Simulation summary

Compound	Space group	Method	Result
Na2MgTl	F-43m, cubic	DFT-r2SCAN	E_form -0.10 eV per atom
CaSc2Te3	P-3m1, trigonal	HSE06 with spin-orbit coupling	base-10 logarithm of the electron carrier concentration per cubic centimeter at room temperature, calculated with the HSE06 hybrid functional 20.96
LiBC	P63/mmc, hexagonal	fully quasi-harmonic phonons in HSE06 (with r2SCAN's k-mesh correction)	directionally averaged coefficient of linear thermal expansion at room temperature from HSE06 within the full quasiharmonic approximation 9.7 ppm/°C
Zr4GaC2	Cmcm, orthorhombic	r2SCAN, Reuss's bound at 300 K	bulk modulus in the Reuss approximation at room temperature from the r2SCAN meta-GGA 154.2 GPa